DFT results

RPBE at r²SCAN's lattice run on beta-Si3N4 (#176), carbon-oxygen pair (C_N–O_i), charge +2, C1 symmetry, local vibrational mode: the highest of 2, shared by the defect's O and C finished: harmonic wavenumber = 1190 cm-1
ωB97M-V//ωB97X-D3(BJ) run on gaseous PtO(OH)2, name: dihydroxooxoplatinum finished: electronic energy of the triplet relative to the singlet = 0.37 eV